DFT results

We ran HISS on Rh on Si's site in 4H-SiC [P63mc] (on the hexagonal site of Si, net spin 0 μB at charge +1 and 1 μB at charge 0) (remark: from an extrapolated curve; such barriers missed their lab check, and real ones can be far lower) and found that its ΔEb for electron capture, q = +1 (classical, from potential energy curves along the configuration coordinate) is 1.62 eV. When polar orthorhombic Hf0.5Zr0.5O2 (space group 29) with cation-site Lu at 6.25% and compensating O vacancies on 1.56% of the O sublattice (single-domain (111) epitaxial film at 0% in-plane biaxial strain, single Hf15Zr15Lu2O63 SQS, 1 ∥ long axis, 3 ∥ polarization defined relative to the fluorite phase) is calculated with r2SCAN meta-GGA (remark: not checked against measurements), the stiffness coefficient C11 is 360 GPa, the stiffness coefficient C22 is 389 GPa, the stiffness coefficient C33 is 389 GPa, the stiffness coefficient C23 is 129 GPa, the stiffness coefficient C13 is 109 GPa and the stiffness coefficient C12 is 142 GPa. When the band of the Al-O stretch of OH bonded to two Al (mixed with the motion of the slab's own bonds; 3 modes per cell) at the reacting site after the step O-H* + HfI4 → O-HfI3* + HI on hydroxylated α-Al2O3(0001) slab bearing 15.3 bridging OH per square nanometer of surface (cell area 1.4 nm²) is calculated with r2SCAN+rVV10 (remark: the product may have lower forms), the mean bond distance of the stretching bonds is 1.806 Å and the interatomic force constant along the bond axis, from the Cartesian Hessian is 11.6 eV/Å². When an O atom (neighbours Zn at 2.07 Å (which has 4 O), In at 2.15 Å (5 O), In at 2.20 Å (5 O), In at 2.25 Å (5 O); 3.34 Å from the defect) at an O vacancy (charge +2; the missing O was bonded to 3 In and 1 Zn; nearest metals Zn at 1.9 Å, In at 1.9 Å, In at 2.6 Å, In at 2.9 Å and In at 3.0 Å) in amorphous In-Ga-Zn oxide (In:Ga:Zn = 3:1:2) (1 eV broadening, energy scale calibrated to ZnO's measured peak) is calculated with r2SCAN with half a core hole (remark: such values missed their lab check; a learned potential made the glass), the X-ray absorption onset E_onset at the O K edge (0.25 Mb criterion) is 531.64 eV, the absorption-weighted mean photon energy ⟨E⟩ at the O K edge from 528 to 548 eV is 538.22 eV, the E_peak (O K-edge XAS, peak 1 of 2) is 533.4 eV and the absorption peak position E_peak at the O K edge (peak 2 of 2) is 536.7 eV. We ran ωB97X-D3(BJ) on gaseous ScI2 (name: scandium diiodide) and found that its Sc partial atomic charge (Hirshfeld) is 0.53 e, its per-atom I Hirshfeld charge is -0.26 e, its Hirshfeld spin population ρ_spin(Sc) is 0.98 and its Hirshfeld spin population on each I atom is 0.01. We ran rev-vdW-DF2//r2SCAN+rVV10 on the reaction Ni* + Cl* + Htfac(g) → Ni(tfac)* + HCl(g) (tfac = trifluoroacetylacetonate) at a top Ni atom (originally bonded to 5 Cl) on (10-14) facet of NiCl2 (1.44 nm² surface cell) (remark: not checked against measurements) and found that its energy of reaction for ligand uptake is 0.34 eV. When an In atom (neighbours O at 2.09, 2.09, 2.20, 2.21, 2.24 and 2.33 Å; nearest metal Ga at 3.07 Å; 4.95 Å from the defect) at an O vacancy (charge +1; the missing O was bonded to 1 Ga and 2 Zn; nearest metals Zn at 1.6 Å, Ga at 1.8 Å, Zn at 2.4 Å, Zn at 2.6 Å and Ga at 2.8 Å) in amorphous In-Ga-Zn-O (In:Ga:Zn = 1:3:6) is calculated with LAK on r2SCAN geometries (remark: a learned potential made the glass; this form is never the stable one in HSE06), the Ns↑ − Ns↓ in the atom's PAW sphere is 0.001 electrons, the spin-up minus spin-down p occupancy of the atom's PAW sphere is 0.001 electrons and the d contribution to the atomic spin moment inside the PAW sphere is 0.001 electrons. When the gas-phase reaction Pt(CH2CHCH2)2 → PtH(CH2CHCH2) + CH2CCH2 is calculated with PBE0-D3(BJ) (remark: not checked against measurements), the molar reaction enthalpy at 298 K is 280.1 kJ/mol and the ΔS_reaction (T = 298 K, P = 1 bar) is 194 J/(mol K). When the gas-phase silylation NiCp2 + SiH4 → Ni(SiH3)Cp + CpH is calculated with ωB97M-V//ωB97X-D3(BJ), the Eckart transmission coefficient for the highest-energy transition state at 100 °C is 3.2, the Eckart transmission coefficient for the highest-energy transition state at 200 °C is 2, the Eckart transmission coefficient for the highest-energy transition state at 300 °C is 1.6 and the Eckart transmission coefficient for the highest-energy transition state at 400 °C is 1.4. We ran HSE06 hybrid DFT on Se on W's site in free-standing monolayer WSSe (Janus 2H) (remark: an unsure charge correction; such values missed their lab check) and found that its charge-state transition level (-1/-2) referenced to the VBM is 2.56 eV, its charge-state transition level (-1/-2) under the CBM is -0.32 eV and its (-1/-2) transition level referenced to vacuum is -3.26 eV. We ran ωB97M-V/SMD//B3LYP-D4 with 12 explicit outer waters on the aqueous half-reaction [Mn(OH)3(H2O)3] + H⁺ + e⁻ ⇌ [Mn(OH)2(H2O)4] (remark: the method's mean absolute error on like measurements is 0.19 V) and found that its standard electrode potential relative to the standard hydrogen electrode (SHE) is 0.87 V. We ran PBEsol + harmonic transition-state theory on rescaled r2SCAN geometries and vibrations on H hopping between interstitial positions in Ni-Al compound Ni2Al3 [P-3m1, trigonal] (near-isotropic, value for the fastest direction, excluding tunneling, 1 bar H2 atmosphere, hypothetical dilute solution without compound formation) (remark: not checked against measurements) and found that its log10 P (permeability in atoms/m/s, T = 100 °C) is 8.1, its log10 P (permeability in atoms/m/s, T = 400 °C) is 13.2 and its log10 P (permeability in atoms/m/s, T = 800 °C) is 15.6. When the reaction Cu(cyclo[CCHCHCHCH])(P(CH3)3)* → Cu(P(CH3)3)* + cyclo[CCHCHCHCH]* on Cu(111) is calculated with RPBE//rev-vdW-DF2 (remark: the top lies below the separated reactants or products), the activation barrier relative to the adsorbed reactant is 0.47 eV. When adsorbed CH3C(CH3)C(CH3)CH3 on Ru(10-15) is calculated with rev-vdW-DF2 (remark: this method missed its lab check on binding energies), the adsorption free energy in the harmonic approximation at 200 °C and 10 Pa is -0.59 eV, the adsorption free energy in the harmonic approximation at 300 °C and 10 Pa is -0.30 eV and the adsorption free energy in the harmonic approximation at 400 °C and 10 Pa is -0.01 eV. When the aqueous conversion of [Ag(HSO4)(H2O)3] (roughly tetrahedral, singlet, ligand bound by 1 sulfuryl O, protonated at sulfuryl O) to [Ag(HSO4)(H2O)2] (T-shaped, singlet, ligand bound by 1 sulfuryl O, protonated at sulfuryl O) (balanced by liquid water; ligand, in any protonation state: sulfate) is calculated with PBE0-D3(BJ)/SMD//B3LYP-D4 with no outer waters (remark: not checked against measurements), the ΔG° at 25 °C is 0.7 kJ/mol. When polar orthorhombic Hf0.5Zr0.5O2 (space group 29) with cation-site Mn at 6.25% and compensating O vacancies on 3.12% of the O sublattice (zero stress, one Hf15Zr15Mn2O62 special quasirandom structure (SQS)) is calculated with DFT-LDA (remark: not checked against measurements), the bulk modulus (Voigt–Reuss–Hill average) is 216 GPa and the VRH shear modulus is 99 GPa.